{"compound": "Ru(0001) surface with a monolayer of hydrogen adsorbed at fcc hollow sites", "system": "C atom (in C5H9N2, which has no bond to the surface; bonded to H, C and N; one of 2 alike) of reacted 1,3-dimethylimidazol-2-ylidene (turned into C5H9N2 (with H from the slab, with no bond to the surface)), surface coverage 0.99 nm⁻²", "method": "r2SCAN on r2SCAN+rVV10 geometries", "remark": "other products may be lower; the hole is probably overscreened in this small cell; a charge-transfer final state, so the main line may lie higher", "q_Bader(C) with the core hole (hole charge included) [e]": -0.82, "change in adsorbate Bader electron population from the ground state to the core-hole state (overestimates electron transfer)": 0.85}
{"compound": "hydroxylated monoclinic HfO2(-111), with 2.3 terminal OH and 2.3 bridging OH per nm²", "system": "C atom (in C5H13O2Si; bonded to 3 H and O; one of 2 alike) of the adsorbed product of the step O-H* + Si(nPr)(OMe)3 → O-Si(nPr)(OMe)2* + MeOH, coverage 0.76 per nm²", "method": "r2SCAN on r2SCAN+rVV10 geometries", "remark": "the product may have lower forms", "ground-state Bader charge of C [e]": 0.43, "q_Bader(C) with the core hole (hole charge included) [e]": -0.59, "change in adsorbate Bader electron population from the ground state to the core-hole state (overestimates electron transfer)": 0.15, "full span of initial-state C 1s XPS shifts within the set of like atoms (highest − lowest) [eV]": 0.25}
{"compound": "α-cristobalite SiO2 (101) with silanol number αOH = 4.9 nm⁻² (single silanols)", "system": "C atom (in C12H31MoN4; bonded to 3 H and C; C-C 1.54 Å; one of 3 alike) of the adsorbed product of the step O-H* + Mo(NtBu)2(NMe2)2 → O-Mo(NtBu)(NHtBu)(NMe2)2*, surface coverage 0.61 nm⁻²", "method": "r2SCAN on r2SCAN+rVV10 geometries", "remark": "the product may have lower forms", "ground-state Bader charge of C [e]": -0.01, "q_Bader(C) with the core hole (hole charge included) [e]": -1.07, "change in adsorbate Bader electron population from the ground state to the core-hole state (overestimates electron transfer)": 0.11, "full span of initial-state C 1s XPS shifts within the set of like atoms (highest − lowest) [eV]": 0.08}
{"compound": "Mo(110) with half a monolayer of O adsorbed at three-fold hollows in a (2×1) pattern", "system": "C atom (bonded to 3 H and N; one of 8 alike) of intact adsorbed Sn(NMe2)4, surface coverage 0.89 nm⁻²", "method": "r2SCAN on r2SCAN+rVV10 geometries", "ground-state Bader charge of C [e]": 0.39, "full span of initial-state C 1s XPS shifts within the set of like atoms (highest − lowest) [eV]": 0.65}